DFT results

strontium nitride fluoride (Sr2NF) in R-3m, rhombohedral | DFT-r2SCAN | total magnetic moment per atom: 0.00 μB per atom
Sr4Bi2ScInO12 in P-1, triclinic | r²SCAN+rVV10 | elastic shear modulus: 72 GPa | E: 185 GPa